Computed values

compound  space group  system  method  remark  result
MnGa2TeSe3  P1  -  r²SCAN+rVV10  -  C44 30.7 GPa; C55 31.3 GPa; C66 25.9 GPa; C14 1.4 GPa; C15 -3.5 GPa; C16 4.2 GPa
ScCoSi2  Immm  -  r2SCAN meta-GGA  -  DOS(E_F) 0.36 per eV per atom
La3AlSn3  C2/m  -  r2SCAN meta-GGA  -  saturation magnetisation μ_0M_s 0.028 T; spin polarization at E_F -3 %
Cu5Ge  C2/m  -  r2SCAN meta-GGA  -  C11 229 GPa; C12 126 GPa; C13 106 GPa; C22 191 GPa; C23 134 GPa; C33 210 GPa
BaPrMn2O6  P4/mmm  -  HSE06 hybrid DFT  4f levels left out  computed E_gap 0.00 eV
Nb2Si  P-62m  -  r2SCAN meta-GGA  -  Nb 4d PDOS per atom integrated over occupied states 4.3; barycentre of the filled part of the Nb 4d band referenced to the Fermi energy -2.23 eV; Si 3p PDOS per atom integrated over occupied states 2.8; barycentre of the filled part of the Si 3p band referenced to the Fermi energy -3.44 eV
Ba3SnNb2O9  P-3m1  -  r2SCAN meta-GGA  -  C11 192 GPa; C12 73.5 GPa; C13 70.7 GPa; C33 136 GPa; C44 36.0 GPa; C14 -0.8 GPa
K3PaO4  P2/c  -  r2SCAN meta-GGA  -  closest Pa–O contact distance 2.09 Å; closest K–O contact distance 2.61 Å
IrWO6  P21/c  -  r2SCAN meta-GGA  -  DOS(E_F) 0.15 per eV per atom
Sr2Fe(CN)2  Ibam  -  r2SCAN meta-GGA  -  formation enthalpy -0.61 eV/atom
Cs2TlSn2Br7  I4/mmm  119Sn Mössbauer resonance  r²SCAN+rVV10  -  Sn isomer shift δ (vs. CaSnO3 or SnO2) 4.06 mm/s; Sn quadrupole splitting 0.05 mm/s; EFG V_zz (Sn) -0.60 ×10²¹ V/m²; asymmetry parameter η of the Sn EFG tensor 0.00
Zr2VCo3  P6_3/mmc  -  r2SCAN meta-GGA  -  logarithmic volume derivative of the magnetic moment 17.2; bulk modulus (K) 147 GPa